Computed values

- ligand-transfer intermediate in the gas-phase reaction MoH(O)<sub>2</sub>Br + AlH<sub>3</sub> → MoH<sub>2</sub>(O)<sub>2</sub> + AlH<sub>2</sub>Br, singlet, whose only reacting bonds are the old Mo-Br and the new Mo-H: ωB97X-D3(BJ) Al-Br distance (bond that the reaction forms) 5.06 Å, Al-Br Mayer bond order (bond that the reaction forms) 0.00